Computed values

r2SCAN+rVV10 run on AsH3 adsorbed on the clean Mo(110) surface, undissociated, 0.89 molecules/nm² (remark: this method missed its lab check; at best metastable, as a reacted form is lower in r2SCAN+rVV10) finished: E_slab+ads − E_slab − E_ads,free = -1.18 eV
HSEsol run on tetragonal germanium oxide, Y at the Ge position (YGe), ground-state structure at each charge state q (remark: not checked against measurements) finished: relaxation volume for q = +1, EF at the VBM = 16.5 Å3, relaxation volume of the defect with charge +1, electron chemical potential at the CBM = 24.9 Å3
r²SCAN run on AlN with 8.33% cation-site Dy doping in the layered-hexagonal (h-BN-type) phase, layers held planar, fully relaxed, single Al44Dy4N48 SQS (remark: not checked against measurements) finished: cell length a = 3.352 angstrom, lattice constant c = 4.257 angstrom
GGA-PBEsol run on wurtzite GaN with Mg on 33.3% of the cation sites and Ta on 16.7% of the cation sites, stress-free, one quasi-random Ga24Mg16Ta8N48 cell (remark: the same calculation in r2SCAN+rVV10 missed its lab check) finished: ε∞ perpendicular to c = 6.07, high-frequency relative permittivity ε∞ along c = 6.44
HSE06-D3(BJ)//r2SCAN+rVV10 run on amorphous SiO2 film surface with an areal OH density of 4.1/nm², reaction [C2F3O2]* + HfCl4 → Cl* + [C2F3O2]HfCl3 at a full inhibitor layer of CF3COOH (bound by CF3COOH + OH* → C2O2F3* + H2O; 3.4 per nm²), less one molecule per cell,, slab cell with a surface area of 1.45 nm² (remark: not checked against measurements; one patch of a glass that a learned potential made; the slab has a lower form) finished: transition-state level, with the zero of energy at the separated reactants = 0.45 eV, activation energy from the adsorbed state = 1.36 eV, reaction energy to the adsorbed products, relative to the separated reactants = -0.30 eV, overall energy change of reaction from isolated reactants to isolated products = 0.16 eV
a collision-limit estimate on CCSD(T)//PBE0-D3(BJ) run on gas-phase reaction BiCl2Br → BiCl2 + Br (remark: not checked against measurements) finished: common logarithm of an upper bound on the high-pressure-limit rate constant in s⁻¹ at 200 °C = -10.7, common logarithm of an upper bound on the high-pressure-limit rate constant in s⁻¹ at 300 °C = -6.0, common logarithm of an upper bound on the high-pressure-limit rate constant in s⁻¹ at 400 °C = -2.7
rev-vdW-DF2//r2SCAN+rVV10 run on Si0.5Ge0.5(100)(2×1) with two H per dimer (one on each atom), etch step (*Si)SiF3 + HF(g) → *SiH + SiF4(g) (HF breaking the last Si-Si back bond; once the site has reacted with 2 HF), before its 2.33 Å bond breaks, the reacting Si has bonded neighbors F at 1.58, 1.59, 1.59 Å and Si at 2.33 Å, simulation cell area 1.22 nm² (remark: not checked against measurements; may include the relief of strain in an etched pit; one random arrangement of the alloy) finished: relative energy of the separated products (separated reactants = 0) = -1.23 eV, ΔE_rxn from isolated reactants to adsorbed products (before desorption) = -1.51 eV, desorption energy E_des of the volatile product = 0.27 eV
DD-r2SCAN run on IGZO [P2/m], O self-interstitial (O_i), ordered cation arrangement, net magnetization 1 μB (q = -1), 0 μB (q = -2) (remark: one charge is never the lowest (negative U); such values missed their lab check) finished: Franck–Condon energy EFC in final charge state -1, from the ground-state geometry of initial charge state -2 = 1.37 eV, SHR in charge state -1, from the geometry of charge state -2 = 47, effective phonon energy at charge -1, -1/-2 configuration coordinate = 26 meV, Franck–Condon energy EFC in final charge state -2, from the ground-state geometry of initial charge state -1 = 1.89 eV, SHR in charge state -2, from the geometry of charge state -1 = 61, effective phonon energy at charge -2, -1/-2 configuration coordinate = 28 meV
GGA-PBEsol run on polar orthorhombic (Pca21) ZrO2 with Al on 6.25% of the cation sites and F on 3.12% of the anion sites, stress-free, one quasi-random Zr30Al2O62F2 cell (remark: not checked against measurements) finished: Hill-averaged bulk modulus = 192 GPa, isotropic aggregate shear modulus, (GV + GR)/2 = 87 GPa
r2SCAN+rVV10//rev-vdW-DF2 run on CHCC adsorbed on Si-terminated TaSi2(10-12) (remark: the same calculation in rev-vdW-DF2 missed its lab check; the surface itself rearranges) finished: formation energy with CH4(g) and H2(g) as reference states = 4.07 eV
r2SCAN+rVV10 run on tetragonal (P42/nmc) HfO2 with Ca on 3.12% of the cation sites and compensating vacancies on 1.56% of the O sites, stress-free, one quasi-random Hf31CaO63 cell (remark: this method missed its lab check) finished: total energy relative to the ferroelectric orthorhombic phase (Pca21) = 57.4 meV per formula unit
r²SCAN run on polar orthorhombic (Pca21) Hf0.5Zr0.5O2 with Cd on 6.25% of the cation sites and compensating vacancies on 3.12% of the O sites, stress-free, one quasi-random Hf15Zr15Cd2O62 cell, uniform polarization reversal through the tetragonal structure (remark: not checked against measurements) finished: transition-state energy for polarization switching, relative to the initial polar state = 46.7 meV per formula unit, ΔE(reversed − initial), same dopant site occupancy = 29.5 meV per formula unit, spontaneous polarisation along c, taken as half the switched charge = 44.0 μC cm⁻²